TlRbI2Br2 (space group C2/c); derived from DFT (r2SCAN); r2SCAN mean-field band gap underlying one-shot GW: 1.71 eV
cesium tantalum sulfide (CsTaS4) (space group P21); derived from DFT (r2SCAN); r2SCAN mean-field band gap underlying one-shot GW: 1.61 eV
CsAg(NO3)F (space group P-6m2); derived from DFT (r2SCAN); r2SCAN mean-field band gap underlying one-shot GW: 2.26 eV
zinc nickel ruthenium oxide (ZnNiRuO4) (space group Imma), start: r²SCAN; DFT (r2SCAN); r2SCAN mean-field band gap underlying one-shot GW: 0.37 eV
RbKAgO4N (space group P4); derived from DFT (r2SCAN); r2SCAN mean-field band gap underlying one-shot GW: 1.04 eV
cesium lead cadmium selenide (Cs2PbCdSe4) (space group C2); derived from DFT (r2SCAN); r2SCAN mean-field band gap underlying one-shot GW: 1.49 eV
potassium molybdenum oxide (K3MoO5) (space group I4/m); derived from DFT (r2SCAN); r2SCAN mean-field band gap underlying one-shot GW: 2.18 eV
Rb2PbSn (space group C2/c), start: r²SCAN; derived from DFT (r2SCAN); r2SCAN mean-field band gap underlying one-shot GW: 1.00 eV
copper magnesium indium sulfide (Cu2MgIn2S5) (space group Cm); derived from DFT (r2SCAN); r2SCAN mean-field band gap underlying one-shot GW: 0.43 eV
silver copper aluminum selenide (AgCuAl2Se4) (space group I-42m); derived from DFT (r2SCAN); r2SCAN mean-field band gap underlying one-shot GW: 1.10 eV
cesium scandium indium fluoride (Cs2ScInF6) (space group Fm-3m); derived from DFT (r2SCAN); r2SCAN mean-field band gap underlying one-shot GW: 4.36 eV